Computed values

formula  space group  case  theory  remark  result
Ag₂ZnSiO₄  Pc  -  DFT-PBEsol  -  formation energy from the elements -1.45 eV atom⁻¹
Al₂CO  P6̄m2  (112̄0)-oriented surface, 5.2 Å film  HSE06@PBE  -  calculated band gap E_g 2.63 eV
K2PbSiTe4  C2/m  (010) surface, 10.5 Å film  DFT-PBE  -  N(E) within ~0.2 eV of E_F 0.355 states/eV per atom
alpha-Hf  -  (101̄0)-oriented surface, 5.5 Å film  DFT-r2SCAN  doubtful: it includes the strain energy of another functional's geometry  γ_surf 2.11 J m-2